Simulation summary

transition-state theory on rev-vdW-DF2 on r2SCAN+rVV10 geometries gives one Ne atom in non-crystalline TiSi2O6 (remark: not checked against measurements; a learned potential made the glass; uncertain by an order of magnitude or more; a real film may be far more permeable) a dilute-gas permeability at 25 °C (log10 of the value in mol/(m s Pa), median of 5 cells) of -23.1, a dilute-gas permeability at 200 °C (log10 of the value in mol/(m s Pa), median of 5 cells) of -19.6, a dilute-gas permeability at 400 °C (log10 of the value in mol/(m s Pa), median of 5 cells) of -17.9 and a dilute-gas permeability at 900 °C (log10 of the value in mol/(m s Pa), median of 5 cells) of -16.1.